Compound; Symmetry; Case; Theory; Remark; Result
Hf-substituted Mo(111) (one host atom replaced in the top layer); -; -; BEEF-vdW on rescaled rev-vdW-DF2 geometries; the same calculation in rev-vdW-DF2 missed its lab check on pure metals; "substitutional energy of Hf at the Mo site (μ_Hf and μ_Mo from the pure solids) -0.72 eV; segregation energy E_seg with respect to the same type of site at a depth of 5.2 Å (negative if this site is favoured) -0.59 eV"
a-In–Ga–Zn–O with cation ratio In:Ga:Zn = 3:1:1; -; "Ga atom (bonded to 4 O; 3.14 Å from the defect) at interstitial H (charge -1; as H on metal; nearest metals Zn at 1.7 Å, In at 1.8 Å, Zn at 2.8 Å, Ga at 3.1 Å and In at 3.2 Å)"; LAK on r2SCAN geometries; "such values missed their lab check; a learned potential made the glass; usually not the lowest form at this charge"; C_Q(⁷¹Ga) 15.0 MHz
substrate-free ZrO2 film with a thickness of 6 cation layers, cut parallel to the (010) plane of the polar Pca21 crystal; -; polarization along c, NH3 adsorbed on both sides, 2 per side per 27 Å² surface cell; r2SCAN on r2SCAN+rVV10 geometries; "not checked against measurements; the bare film is only metastable"; integral adsorption energy per NH3, starting from the uncovered film (negative for exothermic uptake) -1.168 eV
amorphous SiO2 with 4.1 Si-CH3 per nm²; -; "O atom (bonded to C and Hf; one of 4 alike) of intact adsorbed Hf(OEt)4, coverage 0.34 per nm²"; PBEsol ΔSCF on r2SCAN+rVV10 geometries; "not checked against measurements; one small patch, and a learned potential made the glass"; core-level O 1s binding-energy shift (relative to O bonded to C and Hf in gaseous Hf(OEt)4, a mean over 4 such atoms) -0.91 eV
aqueous conversion of [Ti(C6H13NO3)(OH)2] (octahedral, singlet, ligand bound by 2 alcohol O, 1 alcohol OH and 1 amine N, protonated at coordinated alcohol O) to [Ti(C6H12NO3)(OH)] (trigonal bipyramidal, singlet, ligand bound by 3 alcohol O and 1 amine N); -; "balanced by liquid water; ligand, in any protonation state: triethanolamine"; ωB97M-V/SMD//B3LYP-D4 with 12 explicit outer waters and a learned potential's vibrations; "not checked against measurements; unsure by about 10 kJ/mol"; standard Gibbs energy difference (products − reactants) at 25 °C 2.0 kJ mol⁻¹
Al3Sc (scandium trialuminide); No. 221; freestanding 1.3-nm-thick (110)-oriented thin film, thickness 9 atomic layers, two Al-terminated surfaces, plus an ordered top-side H adlayer, areal density 4.2 at./nm²; r²SCAN; not checked against measurements; energy of adsorption per hydrogen atom from 1/2 H2, negative when bound, neglecting zero-point vibrations -0.22 eV
Ru2Al3; I4/mmm; Br migration by the interstitial mechanism, in the fastest direction, within the (001) plane, under 1 bar each of HBr and H2, as if the solution stayed dilute and no compound formed; r2SCAN + harmonic transition-state theory; "not checked against measurements; the small cell strains the interstitial, raising its energy; the small cell strains the saddle, raising its energy; reaching this path from the most stable site may cost more"; "log10 permeability in atoms/(m·s) at 100 °C -105.1; log10 permeability in atoms/(m·s) at 400 °C -50.8; log10 permeability in atoms/(m·s) at 800 °C -25.6"
a-In-Ga-O (cation ratio In:Ga = 1:2); -; "Ga atom (bonded to 4 O; 2.93 Å from the defect) at an O vacancy holding one H (charge +1; as H on metal; the missing O was bonded to 3 Ga; nearest metals Ga at 1.9 Å, Ga at 2.3 Å, Ga at 2.7 Å, Ga at 2.9 Å and Ga at 2.9 Å)"; HSE06 on r2SCAN geometries; "such values missed their lab check; a learned potential made the glass"; C_Q(⁷¹Ga) 23.6 MHz
reactant complex of the gas-phase abstraction Ni(tmeda)Cl2 + NH2 → Ni(CH3N(CH2)CH2CH2N(CH3)CH3)Cl2 + NH3; -; "doublet; tmeda: tetramethylethylenediamine"; ωB97M-V//ωB97X-D3(BJ); "not checked against measurements; spin-contaminated"; enthalpy change from the free reactants at 298 K -72.4 kJ mol⁻¹
diamond cubic silicon; No. 227; defect pair of F at an interstitial site and a substitutional S dopant, total magnetic moment 0 μB for q = +1 and 1 μB for q = 0; HSE06; "it has rearranged away from the named sites; depends on the cell's size; such values missed their lab check"; PL band width W(0 K) for hole capture by the 0 state 0.05 eV
P42/nmc tetragonal ZrO2 containing 6.25% magnesium and 6.25% molybdenum on the metal sites; -; cell and ions relaxed to zero stress, single Zr28Mg2Mo2O64 SQS cell; r²SCAN; "the same calculation in r2SCAN+rVV10 missed its lab check; the tetragonal cell is distorted, and is tetragonal only on average; the cell is held, and may deform if free"; "tr(ε^S)/3 (static, relative) 42.4; smallest principal static relative permittivity, strain-clamped 21.8; intermediate principal static dielectric constant at constant strain 46.1; maximum principal value of the clamped static dielectric tensor (constant strain) 59.3"
baddeleyite-type hafnium dioxide; -; defect pair of a W dopant on a Hf site and a Sr dopant on a Hf site, charge -1, spin 1/2, about C1 symmetry, nucleus: O with 3 Hf at 2.08 to 2.37 Å, 1 W at 2.23 Å and 1 O at 2.33 Å, 2.23 Å from the atom with the most spin; r2SCAN on HSE06 geometries; -; "¹⁷O quadrupole coupling constant -2.06 MHz; ∫(ρ↑ − ρ↓) dV over the atom's Voronoi cell 0.026 electrons"
c-Ge (Fd-3m) at a substitutional Mg doping level of 6.8×10²⁰ cm⁻³ (atomic fraction 1.56%); -; neutral dopants in a periodic supercell, undoped r2SCAN lattice parameters, without SOC, CBM taken at L; LAK on r2SCAN geometries; not checked against measurements; free-hole-to-acceptor ratio p/N_A 2
reaction Ti(N(CH3)2)3(Cp)* → Ti(CH3NCH2)(N(CH3)2)2(Cp)* + H* on Si-terminated TiSi(210) (axes b < c < a); -; -; harmonic transition-state theory on RPBE//rev-vdW-DF2; the barrier may be too low, as DFT didn't follow the whole path; "log10 of the backward rate constant in site⁻¹ s⁻¹ at 300 °C and unit coverages 13.1; base-10 logarithm of the reactive sticking coefficient at 300 °C -22.4"
reactant complex (RC) of the protolysis TaBr5(g) + H2O2(g) → Ta(OOH)Br4(g) + HBr(g); -; singlet spin state; PBE0-D3(BJ)//ωB97X-D3(BJ); not checked against measurements; enthalpy change from the free reactants at 298 K -62.2 kJ mol⁻¹
gas-phase protolysis MoCp2Cl2 + HCOOH → Mo(HCOO)Cp2Cl + HCl; -; -; PBE0-D3(BJ)//ωB97X-D3(BJ); "the same calculation in ωB97M-V missed its lab check on activation energies; spin-contaminated"; enthalpy of activation at 298 K (singlet pathway, from separated reactants) 73.0 kJ mol⁻¹
Ti_Al near the a-Al2O3/a-InGa3Zn2O8 interface; -; layer: amorphous InGa3Zn2O8, distance from interface 1: 0.0 Å, bonded atoms: 5 O; HISS; "one site in one model; one charge is only metastable; the glass itself may hold the carrier"; trap energy E_T − E_V for the +1/0 transition, with respect to the a-InGa3Zn2O8 valence band 3.98 eV
wurtzite-type GaN with calcium substituted on 16.7% and tin on 16.7% of the cation sites; -; 0 GPa, one Ga32Ca8Sn8N48 quasirandom supercell, spatially uniform +P to −P switching through P6_3/mmc; LDA; "the same calculation in r2SCAN+rVV10 missed its lab check; real films switch at far lower fields"; "E_c (intrinsic, max. path slope, forward) 29.5 MV/cm; intrinsic switching field from the maximum slope of the energy path, backward 28.4 MV/cm"
tetragonal rutile stannic oxide; -; Br_i diffusion, path: the lowest for long-range travel along one line, charge +1; GGA-PBEsol; "a rival form or path lies close; not checked against measurements"; "ΔP_min, lowest principal value of the transition-state elastic dipole tensor less the orientational average of the ground-state one (P > 0 for expansion) -14.5 eV; second-largest eigenvalue of the migration dipole tensor P_sad − ⟨P_gs⟩, ground state averaged over its orientations, positive sign for dilation -8.4 eV; largest principal value of the saddle-point elastic dipole tensor relative to the orientationally averaged ground-state dipole tensor (positive for lattice expansion) 14.6 eV"
3C-gallium(III) phosphide; -; defect pair of H at an interstitial site and a N dopant on a P site, charge 0, spin 1/2, about C3v symmetry, nucleus: Ga with 4 P at 2.35 to 2.36 Å, 3.7 Å from the atom with the most spin, mean of 3 alike; PBEsol on HSE06 geometries; the isotropic part lacks core polarization; "⁶⁹Ga isotropic hyperfine coupling 115 MHz; axial hyperfine coupling constant b of ⁶⁹Ga (with A∥ = a + 2b) 4.59 MHz"
4H-SiC; P63mc; B on Si's site next to Cl on C's site, 4H polytype, charge +1, spin 1/2, on the hexagonal site of C and the quasi-cubic site of Si, about C1 symmetry, nucleus: Si with 4 C at 1.89 to 1.90 Å and 1 Si at 2.64 Å, 2.64 Å from the atom with the most spin; HSE06; the isotropic part lacks core polarization; "isotropic part of the ²⁹Si hyperfine tensor -23.5 MHz; anisotropic ²⁹Si hyperfine constant b (A∥ = a + 2b) -1.28 MHz"
amorphous In-Ga oxide (In:Ga = 1:1); -; O atom (bonded to 1 In and 2 Ga at 1.86 to 2.33 Å), defect-free, quenched sample 6; LAK on r2SCAN geometries; "such values missed their lab check; a learned potential made the glass"; ¹⁷O quadrupole coupling C_Q (eQV_zz/h) 4.86 MHz
Ni at the Ir/α-Al2O3 coincidence phase boundary, (111) plane of Ir against the Al-terminated (0001) plane of α-Al2O3; -; 1 solute per 0.77 nm², 3:1 surface unit cell match, twist angle 30°, Al2O3 strain -1.1% and -1.1%; RPBE; "not checked against measurements; an idealized interface, with no sites tried inside the Al2O3; the cell's two interfaces act on each other across the thin layer"; min E_seg vs. substitutional solute in bulk Ir (E_seg < 0: segregation favored) -0.26 eV
Zn adatom on Cu(111); -; -; r2SCAN+rVV10; -; "nearest Cu neighbor distance at the minimum-energy binding site 2.41 Å; vertical distance above the outermost atom of the clean surface, at the minimum-energy site 1.89 Å; q_Bader at the most stable adsorption site 0.20 e; Hirshfeld spin moment (absolute value) of the adsorbed atom at its global-minimum adsorption site 0.00 μ_B; energy in the hcp hollow less that in the fcc hollow 0.011 eV"
the reaction Ir(MeCp)(cod)* → Ir(cyclo[C(CH2)CHCHCHCH])(cod)* + H* on Ir(211) precovered with 5.5 H per nm²; -; 1.82 nm² cell, cod: 1,5-cyclooctadiene; harmonic transition-state theory on RPBE//rev-vdW-DF2; "the barrier may be far too high, as the path may not begin at the reactant's lowest pose; any barrier to entering the layer is left out; may be too fast, as any rise to the separated fragments isn't counted"; decadic logarithm of the reactive sticking coefficient at 300 °C in the absence of blocking by the layer -17.9
Al2O3 on (0001) GaN; -; "Ga atom (bonded to 2 O at 1.87 to 2.07 Å and 2 N at 1.96 to 1.97 Å; 2.6 Å from the defect's centre; 0.5 Å into the GaN from the interface at the Ga face (0001) of GaN) at an N vacancy with added 2 F (charge +1; 1.1 Å into the GaN from the interface at the Ga face (0001) of GaN) in a stack"; PBEsol ΔSCF on HSE06 geometries; "atoms' shifts narrowly missed their lab check; one small model of the interface; the glass has partly ordered; includes a wider rearrangement of the stack"; "Ga 2p core-level shift relative to the mean binding energy inside defect-free GaN 1.05 eV; initial-state (IS) core-level shift ΔE_IS of Ga 2p, with the mean binding energy inside the defect-free GaN taken as zero 0.70 eV; Ga 2p core-level shift due to final-state screening, measured from the interior average of the GaN with the defect absent 0.35 eV"
MgAl2O4 spinel; Fd-3m; P on Al's site; HSE06; a further charge may be stable; "q_max (stable charge states) 2 e; lowest stable charge state 0.00 e"
O vacancy near the SiO2/Al0.25Ga0.75N interface, polar faces of Al0.25Ga0.75N; -; 1.4 Å into the a-SiO2 layer from interface 1 with the (0001) metal face of Al0.25Ga0.75N, bonded to 1 Ga and 2 Si; TASK; "one site in one model; shallow levels aren't counted; includes a wider rearrangement of the stack; the carrier is trapped on other atoms nearby"; "equilibrium charge state with E_F = E_VBM of Al0.25Ga0.75N 2 e; most stable defect charge when the Fermi energy is at the bottom of the Al0.25Ga0.75N conduction band -2 e"
the gas-phase reaction W(CO)5(NMe3) → W(CO)4(NMe3) + CO; -; -; ωB97M-V//PBE0-D3(BJ); this method missed its lab check; "ΔG (500 K, 1 bar) 81 kJ mol⁻¹; ΔG (700 K, 1 bar) 48 kJ mol⁻¹"
ZnO; P63mc; wurtzite structure, in biaxial tension in (10-10), equal strains in the plane, free along its normal; r²SCAN; past the first instability in r2SCAN; "out-of-plane strain at 14% biaxial strain -13.9 %; out-of-plane strain at 15% biaxial strain -14.9 %; out-of-plane strain at 16% biaxial strain -14.1 %"
GaSb (F-43m) at a substitutional C doping level of 5.5×10²⁰ cm⁻³ (Ga-site dopant fraction x = 3.12%); -; neutral dopants in a periodic supercell, lattice constants fixed at the undoped r2SCAN+rVV10 values, without SOC; r²SCAN; "not checked against measurements; its carriers are neither clearly free nor bound; the conduction band edge is ill-defined"; "conduction band edge shift ΔE_c on doping (lowest split level) -0.803 eV; lowest-sublevel spectral weight of the split conduction band minimum (CBM) 32 %; E(2nd-lowest split CBM level, doped) − E_CBM(undoped) 0.109 eV; spectral weight (split conduction band edge, 2nd-lowest level) 55 %"
GaAs(110), with one OH on each top Ga and one H on each top As; -; etch step *AsH + HCl(g) → Cl (on 1 Ga) + *AsH-H (HCl splitting its H-Cl bond), 1.35 nm² cell; r2SCAN+rVV10; the surface is metastable, as it has a lower form; change in zero-point energy from the separated reactants to the product 0.08 eV